DFT results

- ScLiSTe (R-3m): DFT (r2SCAN) volume 23 Å³ per atom
- Cs2CaS2O8 (R-3m): DFT (r2SCAN) lowest optical phonon at the zone centre (negative if imaginary) -54.01 cm⁻¹, mean electronic relative permittivity 2.599, long-wavelength refractive index (mean over directions) 1.612, birefringence (extraordinary less ordinary index) -0.006
- KRbSr2Bi2 (P4mm): hybrid DFT (HSE06) calculated band gap 1.1 eV
- HfNbZn6 (P4/mmm): DFT (PBEsol) resistivity at 300 K 26 μΩ cm
- Ga5P3As2 (Cm): GFN1-xTB (tight binding) lowest optical phonon at the zone centre (negative if imaginary) 61.58 cm⁻¹
- CaBeZn2S4 (P3m1): DFT-LDA formation energy -1.1 eV per atom
- zinc silicon nitride (ZnSiN2) (I-42d): MVS mean electron effective mass 0.37 electron masses
- BePbZn2S4 (I-42m): B3LYP+SOC calculated band gap 2.2 eV
- WRu3Al2 (P4/mmm): DFT (PBEsol) lowest optical phonon at the zone centre (negative if imaginary) 108.7 cm⁻¹
- Sr2Al2Si2P3N3 (P1): DFT (r2SCAN) static dielectric constant 14
- perovskite lanthanum yttrium oxide, 6 GPa: r2SCAN+D3(BJ)-ATM volume 15 Å³ per atom
- Ga2Al3N5 (R3m): DFT (PBEsol) birefringence (extraordinary less ordinary index) -0.005
- GeF3 (Fm-3m): DFT (PBEsol) static dielectric constant 18
- Nb3W (Pm-3n): MACE-MPA-0 (machine-learned potential) volume 18 Å³ per atom
- WNi2 (Cmcm): DFT (PBEsol) longitudinal speed of sound in a polycrystal 5.520 km/s, transverse speed of sound in a polycrystal 2.771 km/s, elastic Debye temperature 404.2 K
- Ba2PtZnN (P4/mmm): BEEF-vdW volume 27 Å³ per atom
- LaPt2Cu (Cmmm): DFT (PBEsol) density of states within about 0.4 eV of the Fermi level 0.241 states/eV per atom, highest zone-centre vibration of the computed cell 177.0 cm⁻¹
- InAl2Sb3 (I-4m2): DFT (r2SCAN) density 4.720 g/cm³, mean distance to the nearest neighbour 2.708 Å, lattice constant a 4.458 Å, lattice constant c 18.91 Å, mean distance from the Sb site to its 4 nearest neighbours 2.731 Å
- Ti4GeC2P (P-6m2): DFT (PBEsol) (remark: without LO-TO splitting) highest zone-center phonon frequency 621 cm⁻¹
- In4AsN3 (Pm-3m): hybrid DFT (HSE06) density of states within about 0.4 eV of the Fermi level 0.187 states/eV per atom, highest zone-centre vibration of the computed cell 340.8 cm⁻¹
- InFeBr6 (P-1): hybrid DFT (HSE06) volume 28 Å³ per atom
- Rb4Au4Se3S (Imm2): TASK hole mass (harmonic mean over directions) 1.027 m_e
- Cu2Ge (Fm-3m): DFT (r2SCAN) formation energy 0.2 eV per atom
- NaAgTe (F-43m): AK13 calculated band gap 1.9 eV
- MnZn3Te4 (P-42m), +1.6% equibiaxial strain in (110): PBEsol+DMFT largest lasting moment of a d shell in the paramagnet 4.824 μB, largest instantaneous moment of a d shell 4.843 μB
- Na2YSbTe4 (P2/m): DFT (PBEsol) formation energy -0.9 eV per atom
- Ba2HfSe4 (I4/mmm): DFT (PBEsol) formation energy -1.8 eV per atom
- LaYSeTe (R3m): PET-MAD-S 1.6 (machine-learned potential) volume 29 Å³ per atom
- MgZnY4Sc2N2 (I4/mmm): SevenNet-l3i5 (machine-learned potential) shear modulus (Hill average) 39.73 GPa, Young's modulus (Hill average) 101.8 GPa, highest zone-centre vibration of the computed cell 416.3 cm⁻¹, Poisson's ratio (Hill average) 0.282, longitudinal speed of sound in a polycrystal 5.433 km/s, transverse speed of sound in a polycrystal 2.995 km/s
- Ge2P2Te5 (P-3m1), with the lattice vectors of Ge2As2Te5: r2SCAN+rVV10 (remark: without LO-TO splitting) highest zone-center phonon frequency 259 cm⁻¹
- Cs2KCuF6 (Fm-3m): PBEsol+D3(BJ) net magnetic moment 0.2 μB per atom
- ordered BaGa0.5Al0.5 (R3m): DFT (PBEsol) formation energy -0.3 eV per atom